Simulation summary

crystal & space group & functional & magnetization M [μB per atom] \\
\hline
RbPt(PO₄)₂ & No. 147 & r²SCAN & 0.1 \\
MnUSe₃ & No. 63 & r²SCAN & 0.0 \\
Gd₂YCuAl₃Si₂ & No. 38 & r²SCAN & 0.0 \\
SrWF₅ & No. 15 & r²SCAN+U & 0.0 \\